Crystal; Symmetry; System; Method; Remark; Result
ScIn3S6; Pm, monoclinic; -; r²SCAN; -; electronic permittivity by r2SCAN 6.20
α-germanium nitride; -; (0001) surface plane; band alignment (HSE06, as a correction to r²SCAN+rVV10); about 0.3 eV more on a face of like energy; "limiting barrier from silicon by HSE06 0.69 eV; barrier for electrons from silicon by HSE06 at the most stable face 0.69 eV"
Ba4Bi4Se11; Pnnm, orthorhombic; -; HSE; -; calculated band gap 1.26 eV
petedunnite (CaZnSi2O6); C2/c, monoclinic; -; G0W0 from r²SCAN (with r²SCAN's spin-orbit coupling added); -; "calculated least direct gap by G0W0 with spin-orbit coupling 7.57 eV; calculated excess of the least direct gap over the band gap by G0W0 with spin-orbit coupling 0.22 eV"